## hydroxylated hexagonal La2O3(0001), with 10.0 OH per nm², reaction O-H* + MoCl5 → O-MoCl4* + HCl at a full inhibitor layer of butanethiol (bound by BuSH + OH* → C4H9S* + H2O; 5.8 per nm²), 1.20 nm² cell
optB88-vdW//r2SCAN+rVV10 results
remark: not checked against measurements; from a constrained structure, not a true saddle; the slab has a lower form; the surface has many forms, and lower ones may exist
apparent activation energy relative to the separated reactants: 4.17 eV
activation barrier from the adsorbed state: 4.83 eV
shift of the transition-state energy by the inhibitor, inhibited less uninhibited surface, each at its best site: 7.65 eV

## pristine Co(0001), reaction [C4H9S]* + CoCp2 → C5H5* + [C4H9S]Co(C5H5) (CoCp2 = bis(cyclopentadienyl)cobalt) at a full inhibitor layer of butanethiol (bound by BuSH → C4H9S* + ½ H2; 6.1 per nm²), supercell area of 1.47 nm²
rev-vdW-DF2//r2SCAN+rVV10 results
remark: not checked against measurements; a structure isn't fully relaxed; an inhibitor lifts off the surface, over an unknown barrier; from a constrained structure, not a true saddle
apparent activation energy relative to the separated reactants: 4.43 eV

## TiN(111), with a full layer of O in the places of the next N, and H on one O in three, reaction O-H* + Hf(NMe2)4 → O-Hf(NMe2)3* + HNMe2 (Hf(NMe2)4 = tetrakis(dimethylamido)hafnium) at a full inhibitor layer of 3-hexyne (bound by hexyne + H* → C6H11*; 3.1 per nm²), less one molecule per cell,, 1.62 nm² cell
rev-vdW-DF2//r2SCAN+rVV10 results
remark: not checked against measurements; from a constrained structure, not a true saddle
apparent activation energy relative to the separated reactants: 1.24 eV
activation barrier from the adsorbed state: 1.78 eV

## wurtzite CoO(0001) with 5.7 bridging OH per nm² (a model of cobalt's native oxide), reaction [C2H5O]* + Ru(tmm)(CO)3 → [C2H5O]Ru(tmm)(CO)2* + CO (Ru(tmm)(CO)3 = tricarbonyl(trimethylenemethane)ruthenium) at a full inhibitor layer of ethanol (bound by EtOH + OH* → C2H5O* + H2O; 5.7 per nm²), 1.40 nm² cell
optB88-vdW//r2SCAN+rVV10 results
remark: not checked against measurements; from a constrained structure, not a true saddle; this method nearly closes the oxide's gap
apparent activation energy relative to the separated reactants: 4.01 eV
activation barrier from the adsorbed state: 4.50 eV

## distorted bare cubic TaN(100) surface, reaction Ru(EtCp)(dmpd) → Ru(EtCp)* + dmpd* (Ru(EtCp)(dmpd) = (2,4-dimethylpentadienyl)(ethylcyclopentadienyl)ruthenium), supercell area of 1.54 nm²
r2SCAN+rVV10 results
remark: this method missed its lab check on barriers; a higher saddle may lie on the way; a structure isn't fully relaxed; an unconfirmed saddle; the ideal slab's distortion is peculiar to this cell
apparent activation energy relative to the separated reactants: -1.54 eV

## bare Cu(111), reaction Ru(EtCp)2 → Ru(EtCp)* + EtCp* (Ru(EtCp)2 = bis(ethylcyclopentadienyl)ruthenium) at a full inhibitor layer of imidazole (bound by imidazole → C3H3N2* + ½ H2; 6.1 per nm²), less one molecule per cell,, 1.48 nm² cell
rev-vdW-DF2//r2SCAN+rVV10 results
remark: not checked against measurements; a surface atom is drawn up, over an unknown barrier; from a constrained structure, not a true saddle; its electronic state is in doubt
apparent activation energy relative to the separated reactants: 3.88 eV
activation barrier from the adsorbed state: 4.49 eV

## bare W(110), reaction Mo(cht)(CO)3 → Mo(cht)(CO)2* + CO* (Mo(cht)(CO)3 = tricarbonyl(cycloheptatriene)molybdenum) at a full inhibitor layer of ethanol (bound by EtOH → C2H5O* + ½ H2; 6.7 per nm²), 1.48 nm² cell
r2SCAN+rVV10 results
remark: not checked against measurements; a higher saddle may lie on the way; other bonds change too; the inhibitors move aside, over an unknown barrier; the top is only an upper limit; the top may be a constrained point on the way into the layer
apparent activation energy relative to the separated reactants: 2.74 eV
shift of the transition-state energy by the inhibitor, inhibited less uninhibited surface, each at its best site: 8.81 eV

## amorphous WO3 with an OH density of 4.1 nm⁻², as a model of native W oxide, reaction O-H* + MoCl5 → O-MoCl4* + HCl at a full inhibitor layer of trimethoxy(propyl)silane (bound by Si(nPr)(OMe)3 + H* → SiC5H13O2* + CH4O; 2.0 per nm²), less one molecule per cell,, supercell area of 1.46 nm²
rev-vdW-DF2//r2SCAN+rVV10 results
remark: not checked against measurements; from a constrained structure, not a true saddle; one patch of a glass that a learned potential made
apparent activation energy relative to the separated reactants: 0.10 eV
activation barrier from the adsorbed state: 0.96 eV
shift of the transition-state energy by the inhibitor, inhibited less uninhibited surface, each at its best site: 0.21 eV

## pristine Ru(0001), reaction Ru(EtCp)2 → C14H17Ru* + H* (by C-H scission; Ru(EtCp)2 = bis(ethylcyclopentadienyl)ruthenium) at a full inhibitor layer of phenylphosphonic acid (bound by PhPO3H2 → PC6H6O3* + ½ H2; 1.9 per nm²), supercell area of 1.57 nm²
rev-vdW-DF2//r2SCAN+rVV10 results
remark: not checked against measurements
apparent activation energy relative to the separated reactants: 1.09 eV
activation barrier from the adsorbed state: 2.13 eV
shift of the transition-state energy by the inhibitor, inhibited less uninhibited surface, each at its best site: 2.93 eV
adsorbed-product state energy with respect to the isolated reactants: 0.80 eV

## NH2/NH-terminated amorphous Si3N4 (4.3 NH2/nm², 4.3 NH/nm²), reaction N-H* + Hf(NMe2)4 → N-Hf(NMe2)3* + HNMe2 (Hf(NMe2)4 = tetrakis(dimethylamido)hafnium) at a full inhibitor layer of 1,2-ethanedithiol (bound by ethanedithiol + NH2* → C2H5S2* + NH3; 3.4 per nm²), less one molecule per cell,, supercell area of 1.16 nm²
optB88-vdW//r2SCAN+rVV10 results
remark: not checked against measurements; its edge-sharing tetrahedra may be unusually reactive; one patch of a glass that a learned potential made; the reference layer relaxed to a lower form; the slab has a lower form
apparent activation energy relative to the separated reactants: 0.93 eV
activation barrier from the adsorbed state: 2.10 eV
shift of the transition-state energy by the inhibitor, inhibited less uninhibited surface, each at its best site: 1.87 eV
adsorbed-product state energy with respect to the isolated reactants: -0.37 eV
reaction energy from the separated reactants to the separated products: 0.02 eV

## bare Mo(110), reaction C4H9S* + H2 → BuSH + H* at a full inhibitor layer of butanethiol (bound by BuSH → C4H9S* + ½ H2; 5.9 per nm²), 1.54 nm² cell
r2SCAN+rVV10 results
remark: this method missed its lab check on layers' densities and losses; a higher saddle may lie on the way
apparent activation energy relative to the separated reactants: 0.62 eV

## hydroxylated wurtzite ZnO(0001), with 5.6 bridging OH per nm², reaction HfCl4 → HfCl3* + Cl* at a full inhibitor layer of aniline (bound by aniline + OH* → C6H6N* + H2O; 4.9 per nm²), less one molecule per cell,, 1.44 nm² cell
r2SCAN+rVV10 results
remark: not checked against measurements; from a constrained structure, not a true saddle; the polar slab has an unscreened field; the top may be a constrained point on the way into the layer
apparent activation energy relative to the separated reactants: 0.41 eV

## uncovered WC(0001) terminated by W, reaction Ru(EtCp)2 → C14H17Ru* + H* (by C-H scission; Ru(EtCp)2 = bis(ethylcyclopentadienyl)ruthenium) at a full inhibitor layer of (dimethylamino)trimethylsilane (bound by SiMe3(NMe2) → SiC4H12N* + CH3*; 1.1 per nm²), supercell area of 0.88 nm²
r2SCAN+rVV10 results
remark: not checked against measurements; an unconfirmed saddle
apparent activation energy relative to the separated reactants: -0.13 eV
shift of the transition-state energy by the inhibitor, inhibited less uninhibited surface, each at its best site: 2.53 eV

## bare Ir(111), reaction HfCp(NMe2)3 → Hf(NMe2)3* + C5H5* (HfCp(NMe2)3 = (cyclopentadienyl)tris(dimethylamido)hafnium), 1.02 nm² cell
r2SCAN+rVV10 results
remark: this method missed its lab check on barriers; crowded by its periodic images
apparent activation energy relative to the separated reactants: -1.99 eV

## amorphous HfO2 film surface with an areal OH density of 6.7/nm², reaction O-H* + Mo(NMe2)4 → O-Mo(NMe2)3* + HNMe2 (Mo(NMe2)4 = tetrakis(dimethylamido)molybdenum), supercell area of 1.19 nm²
HSE06-D3(BJ)//r2SCAN+rVV10 results
remark: r2SCAN+rVV10 missed its lab check on barriers; a spin crossing wasn't calculated; its electronic state is in doubt; one patch of a glass that a learned potential made; the path was followed in a higher electronic state
apparent activation energy relative to the separated reactants: -1.21 eV

## amorphous SiO2 film surface with an areal OH density of 4.1/nm², reaction Co(CO)3(NO) → Co(CO)2(NO)* + CO at a full inhibitor layer of (dimethylamino)trimethylsilane (bound by SiMe3(NMe2) + H* → SiC3H9* + C2H7N; 2.8 per nm²), less one molecule per cell,, supercell area of 1.45 nm²
rev-vdW-DF2//r2SCAN+rVV10 results
remark: not checked against measurements; from a constrained structure, not a true saddle; one patch of a glass that a learned potential made; the slab has a lower form
apparent activation energy relative to the separated reactants: 1.11 eV
activation barrier from the adsorbed state: 1.56 eV
shift of the transition-state energy by the inhibitor, inhibited less uninhibited surface, each at its best site: 0.19 eV

## bare Pt(111), reaction [C4H7O]* + Ru(tmm)(CO)3 → [C4H7O]Ru(tmm)(CO)2* + CO (Ru(tmm)(CO)3 = tricarbonyl(trimethylenemethane)ruthenium) at a full inhibitor layer of butanal (bound by butanal → C4H7O* + ½ H2; 5.4 per nm²), 1.67 nm² cell
r2SCAN+rVV10 results
remark: not checked against measurements; from a constrained structure, not a true saddle; the reference layer relaxed to a lower form
apparent activation energy relative to the separated reactants: 3.80 eV
activation barrier from the adsorbed state: 4.20 eV

## model native oxide of Cu: Cu2O(100), bridging OH coverage 5.6 per nm², reaction O-[C6H11]* + HfCl4 → O-HfCl3* + [C6H11]Cl at a full inhibitor layer of 3-hexyne (bound by hexyne + H* → C6H11*; 2.8 per nm²), supercell area of 1.43 nm²
rev-vdW-DF2//r2SCAN+rVV10 results
remark: not checked against measurements; a higher saddle may lie on the way; an unconfirmed saddle
apparent activation energy relative to the separated reactants: 2.12 eV
activation barrier from the adsorbed state: 2.95 eV

## amorphous Ta2O5 (4.7 OH/nm²) after O-H* + RuCp2 → O-Ru(C5H5)* + CpH, reaction Ru(C5H5)* + H2 → RuH(C5H5)* + H* (with that H on an atom that held the fragment), supercell area of 1.27 nm²
r2SCAN+rVV10 results
remark: not checked against measurements; one patch of a glass that a learned potential made; the slab has a lower form
apparent activation energy relative to the separated reactants: 0.73 eV
adsorbed-product state energy with respect to the isolated reactants: -0.08 eV

## AlN(0001), with NH2 on three in four of the top Al atoms and NH3 on the rest, carrying the product of Mo(PhEt)2 → Mo(PhEt)* + PhEt, reaction Mo(PhEt)* + H2 → MoH(PhEt·H)*, supercell area of 1.00 nm²
rev-vdW-DF2//r2SCAN+rVV10 results
remark: not checked against measurements; a higher saddle may lie on the way; a lower path may exist; its electronic state is in doubt; the polar slab has an unscreened field; the precursor's own reaction is doubtful; the reference surface relaxed to a lower form
apparent activation energy relative to the separated reactants: 0.71 eV

## rutile SnO2(110) with 4.7 nm⁻² terminal OH and 4.7 nm⁻² bridging OH, reaction O-[C3H9Si]* + MoCl5 → O-MoCl4* + [C3H9Si]Cl at a full inhibitor layer of (dimethylamino)trimethylsilane (bound by SiMe3(NMe2) + H* → SiC3H9* + C2H7N; 2.3 per nm²), less one molecule per cell,, supercell area of 1.29 nm²
r2SCAN+rVV10 results
remark: not checked against measurements; a higher saddle may lie on the way; an unconfirmed saddle; sensitive to the slab's thickness
apparent activation energy relative to the separated reactants: 2.35 eV
activation barrier from the adsorbed state: 3.78 eV

## pristine Rh(111), reaction [C4H9S]* + MoO2Cl2 → Cl* + [C4H9S]MoO2Cl at a full inhibitor layer of butanethiol (bound by BuSH → C4H9S* + ½ H2; 7.0 per nm²), supercell area of 0.99 nm²
rev-vdW-DF2//r2SCAN+rVV10 results
remark: not checked against measurements; a lower path may exist; an inhibitor lifts off the surface, over an unknown barrier; from a constrained structure, not a true saddle; includes a rearrangement of the surface; its electronic state is in doubt; r2SCAN+rVV10's magnetism here may be an artefact
apparent activation energy relative to the separated reactants: 4.66 eV
activation barrier from the adsorbed state: 5.08 eV

## amorphous MoO3 surface bearing 4.1 OH groups per square nanometer, a model of the native oxide on Mo metal, reaction Ru(EtCp)2 → C14H17Ru* + H* (by C-H scission; Ru(EtCp)2 = bis(ethylcyclopentadienyl)ruthenium) at a full inhibitor layer of bis(dimethylamino)dimethylsilane (bound by SiMe2(NMe2)2 + H* → SiC4H12N* + C2H7N; 2.0 per nm²), supercell area of 1.46 nm²
HSE06-D3(BJ)//r2SCAN+rVV10 results
remark: not checked against measurements; a structure isn't fully relaxed; from a constrained structure, not a true saddle; its electronic state is in doubt; one patch of a glass that a learned potential made
apparent activation energy relative to the separated reactants: 1.30 eV
activation barrier from the adsorbed state: 2.11 eV
shift of the transition-state energy by the inhibitor, inhibited less uninhibited surface, each at its best site: 1.31 eV

## model ruthenium native oxide, disordered RuO2 on Ru(0001), OH density 3.8 per nm², reaction Ru(EtCp)2 → C14H17Ru* + H* (by C-H scission; Ru(EtCp)2 = bis(ethylcyclopentadienyl)ruthenium) at a full inhibitor layer of butylphosphonic acid (bound by BuPO3H2 + OH* → PC4H10O3* + H2O; 3.8 per nm²), supercell area of 1.57 nm²
rev-vdW-DF2//r2SCAN+rVV10 results
remark: not checked against measurements; its electronic state is in doubt; one patch of a glass that a learned potential made
apparent activation energy relative to the separated reactants: 2.07 eV
activation barrier from the adsorbed state: 2.82 eV
shift of the transition-state energy by the inhibitor, inhibited less uninhibited surface, each at its best site: 2.26 eV
adsorbed-product state energy with respect to the isolated reactants: 1.86 eV